Calculations on a tantalum-for-carbon substitution in 4H-SiC (4H, C(k) site, q = +2, 1 unpaired e⁻, off-center Ta) with DFT (PBEsol) (remark: from a small supercell, whose images affect the defect strongly) yield a smallest eigenvalue of the on-site force-constant matrix of Ta of 14.8 eV/Å², a Ta self-force constant in the principal direction of intermediate stiffness of 22.0 eV/Å² and a largest eigenvalue of the on-site force-constant matrix of Ta of 33.7 eV/Å².